Within HSE06 hybrid DFT, a neutral S-on-Pt antisite in PtSTe in P21/m (24-atom cell, from the pure elements) (remark: doubtful: it includes the strain energy of another functional's geometry) is found to have a formation energy of 2.6 eV. Within r2SCAN+D3(BJ), a neutral Zn vacancy in tetragonal ZnPdYGe2 in I-4m2 (25-atom cell, from the pure elements) (remark: doubtful: it includes the strain energy of another functional's geometry) is found to have a formation energy of 0.4 eV. A neutral Cr-on-Sc antisite in rhombohedral Cr2VScO6 in R3 (40-atom cell, from the pure elements) was studied in DFT (PBEsol), where its formation energy equals 3.7 eV. Within DFT (PBEsol), a neutral Ge-on-Ga antisite in hexagonal Ga3RhCa3Ge2 in P-62m (27-atom cell, from the pure elements) is found to have a formation energy of -0.1 eV. A neutral Ti vacancy in trigonal PtTiTe4 in P-3m1 (24-atom cell, from the pure elements) was studied in optB88-vdW (remark: doubtful: it includes the strain energy of another functional's geometry), where its formation energy equals 2.7 eV. Within optPBE-vdW, a neutral In vacancy (site 4 of 4) in monoclinic GaIn4As3Sb2 in Cm (30-atom cell, from the pure elements) (remark: doubtful: it includes the strain energy of another functional's geometry) is found to have a formation energy of 2.0 eV. Within r2SCAN meta-GGA, a neutral Ga-on-In antisite (site 1 of 6) in In6GaP6Sb in Cm (42-atom cell, from the pure elements) is found to have a formation energy of -0.1 eV. Within DFT (PBEsol), a neutral C-on-Si antisite in hexagonal V2CSi in P6_3/mmc (32-atom cell, from the pure elements) is found to have a formation energy of 3.0 eV. Within HSE06 hybrid DFT, a neutral Ti vacancy (site 1 of 3) in HfTi3Al2C2 in P3m1 (32-atom cell, from the pure elements) (remark: doubtful: it includes the strain energy of another functional's geometry) is found to have a formation energy of 6.6 eV. A neutral Pd vacancy in rhombohedral AuPd3P8 in R-3 (24-atom cell, from the pure elements) was studied in BEEF-vdW (remark: doubtful: it includes the strain energy of another functional's geometry), where its formation energy equals 3.5 eV. A neutral Hf vacancy (next to 6 C) in Hf3AlCN in P-3m1 (48-atom cell, from the pure elements) was studied in MACE-MPA-0 (machine-learned potential), where its formation energy equals 6.6 eV. A neutral Y vacancy (site 1 of 2) in tetragonal Al5Y4La in P4/mmm (40-atom cell, from the pure elements) was studied in r2SCAN+SOC (remark: doubtful: it includes the strain energy of another functional's geometry), where its formation energy equals 1.7 eV. Within HSE06 hybrid DFT, a neutral Au-on-Ta antisite in tetragonal CuAu2Ta in P4/mmm (32-atom cell, from the pure elements) (remark: doubtful: it includes the strain energy of another functional's geometry) is found to have a formation energy of 0.8 eV. A neutral Si vacancy (next to 7 Nb, 1 Pt and 1 Si) in monoclinic PtNb2Si2 in C2/m (30-atom cell, from the pure elements) was studied in MACE-MPA-0 (machine-learned potential), where its formation energy equals 1.6 eV. A neutral Mo vacancy (site 4 of 4) in trigonal ordered MoS1.25Se0.75 in P3m1 (36-atom cell, from the pure elements) was studied in rev-vdW-DF2, where its formation energy equals 5.5 eV. A neutral Pt vacancy in trigonal PtRh2 in P-3m1 (27-atom cell, Pt-rich) was studied in TM (remark: doubtful: it includes the strain energy of another functional's geometry), where its formation energy equals 1.8 eV. Within rMS-RPBEl, a neutral N vacancy (site 2 of 2) in rhombohedral Ti8CN4 in R-3m (26-atom cell, from the pure elements) (remark: doubtful: it includes the strain energy of another functional's geometry) is found to have a formation energy of 4.0 eV. Within r2SCAN+SOC, neutral interstitial Al in orthorhombic AlIn3P2Sb2 in Fmm2 (32-atom cell, from the pure elements) (remark: doubtful: it includes the strain energy of another functional's geometry) is found to have a formation energy of 2.3 eV. A neutral Y vacancy (site 1 of 2) in monoclinic InScY2N4 in C2/m (32-atom cell, from the pure elements) was studied in HSE06 hybrid DFT (remark: doubtful: it includes the strain energy of another functional's geometry), where its formation energy equals 10.6 eV. A neutral P-on-Pt antisite (11-fold site) in Pt5CdP in P4/mmm (28-atom cell, from the pure elements) was studied in r2SCAN+SOC (remark: doubtful: it includes the strain energy of another functional's geometry), where its formation energy equals 1.0 eV. Within HSE06 hybrid DFT, a neutral interstitial N atom in hexagonal Mg15Si in P-6m2 (48-atom cell, Si-rich) (remark: doubtful: it includes the strain energy of another functional's geometry) is found to have a formation energy of -1.1 eV. A neutral Ba vacancy in Cs2BaThS4 in P2/m (32-atom cell, from the pure elements) was studied in PET-OMat-S+D3(BJ) (machine-learned potential), where its formation energy equals 7.3 eV. A neutral Ge-on-Sn antisite (site 3 of 5) in monoclinic Si6GeSn5 in Cm (36-atom cell, from the pure elements) was studied in r2SCAN+SOC (remark: doubtful: it includes the strain energy of another functional's geometry), where its formation energy equals -0.2 eV. A neutral Zn-on-Cd antisite in tetragonal Zn2CdSe3 in I-4m2 (30-atom cell, from the pure elements) was studied in r2SCAN meta-GGA, where its formation energy equals -0.2 eV.